DFT results

r2SCAN+SOC gives Au3V [P4/nmm] a theoretical band-gap energy of 0.00 eV.